Calculated properties

At the PBEsol level, β-Co(111) (d_slab = 10.0 Å) shows an average DOS within approximately ±0.2 eV of the Fermi level of 1.081 states/eV per atom, a near-E_F spin polarization of -72.26 % and a highest spin moment of any atom of 1.824 μ_B.

At the PBEsol level, TaNbB₂ (Amm2, No. 38) shows an average DOS within approximately ±0.2 eV of the Fermi level of 0.221 states/eV per atom, a mean Fermi velocity ⟨v_F⟩ of 6.093 10⁵ m/s, a Hill shear modulus of 222.2 GPa, a Young's modulus (Voigt–Reuss–Hill average) of 531.5 GPa, an isotropic Poisson ratio (VRH) of 0.196 and a longitudinal sound velocity v_l (polycrystalline) of 7.307 km s⁻¹.

According to PBEsol, W₃Mo₂(100) (C2/m, No. 12) (d_slab = 10.6 Å) has an average DOS within approximately ±0.2 eV of the Fermi level of 0.712 states/eV per atom.

According to PBE, TaPO(010) (P2₁/c, No. 14) (d_slab = 11.4 Å) has an average DOS within approximately ±0.2 eV of the Fermi level of 0.301 states/eV per atom.

At the r2SCAN level, PdNiGeSi(100) (Pmn2₁, No. 31) (d_slab = 6.8 Å) shows an average DOS within approximately ±0.2 eV of the Fermi level of 0.411 states/eV per atom.

At the PBEsol level, the (110) surface of NiMg (Pm-3m) (12.8 Å film) shows an average DOS within approximately ±0.2 eV of the Fermi level of 0.532 states/eV per atom.

At the PBE level, Ni₂MnIn(110) (Fm3̄m, No. 225) (d_slab = 8.4 Å) shows an average DOS within approximately ±0.2 eV of the Fermi level of 0.677 states/eV per atom, a near-E_F spin polarization of -19.93 % and a highest spin moment of any atom of 3.717 μ_B.

According to PBEsol, MgCuSe₂(100) (Pmn2₁, No. 31) (d_slab = 4.0 Å) has an average DOS within approximately ±0.2 eV of the Fermi level of 0.640 states/eV per atom.